When tetragonal SrRbSb in P4/nmm is calculated with vdW-DF2, the mean atomic volume is 48.1 Å³/atom.
When the monoclinic RuPS (100) surface in P2_1/c (film thickness 5.3 Å) is calculated with HISS+SOC, the calculated direct gap Eg,dir is 0.834 eV.
We ran HSE on the monoclinic Cd4MgSe2Te3 (010) surface in Cm (film thickness 6.7 Å) and found that its calculated E_gap is 2.44 eV.
We ran HSE06+D3 on rhombohedral Li2SeI6 in R-3 and found that its cell length a is 7.149 Å, its c-axis length is 20.54 Å, its density is 4.683 g/cm^3, its average nearest-neighbor distance ⟨dNN⟩ is 2.824 Å and its average spacing between neighboring layers is 6.845 Å.
When monoclinic RuLa3Te in C2/m is calculated with r²SCAN, the shortest interatomic contact is 2.768 Å.
When tetragonal BiPd9Hf2 in P4/mmm is calculated with vdW-DF2, the electronic DOS in a window of about ±0.4 eV centered on the Fermi energy is 0.336 states/eV per atom.
When the tetragonal Al4RhGe (110) surface in I4_1/amd (film thickness 4.2 Å) is calculated with r²SCAN, the average nearest-neighbor distance ⟨dNN⟩ is 2.464 Å, the separation of the film's two opposite outermost atomic planes is 3.019 Å and the shortest interatomic contact is 2.367 Å.
We ran GGA-PBEsol on a two-dimensional (2D) nanosheet of Cu2Sb2Se5 and found that its workfunction is 5.36 eV.
When the rhombohedral NbAlC2 (11-20) surface in R-3m (film thickness 6.2 Å) is calculated with mBEEF, the ionization potential is 4.36 eV.
We ran HSE on Zr substituting for La in La3YO6 in R-3 (1 in 12) and found that its calculated largest energy gap near the Fermi level is 3.967 eV, its calculated electronic gap between occupied and empty levels is 1.085 eV, its net spin magnetic moment per cell is 1 Bohr magnetons and its maximum atom-resolved spin moment is 0.053 Bohr magnetons.
When trigonal CoIr in P-3m1 is calculated with r²SCAN, the electronic DOS in a window of about ±0.2 eV centered on the Fermi energy is 0.915 states/eV per atom, the Fermi-surface average of vF is 3.800 10⁵ m/s, the electron spin polarization in an energy window around EF is -6.57 % and the maximum atom-resolved spin moment is 1.930 Bohr magnetons.
We ran r²SCAN on the orthorhombic AgYSe2 (001) surface in P2_12_12_1 (film thickness 13.6 Å) and found that its γ_surf is 0.53 J/m².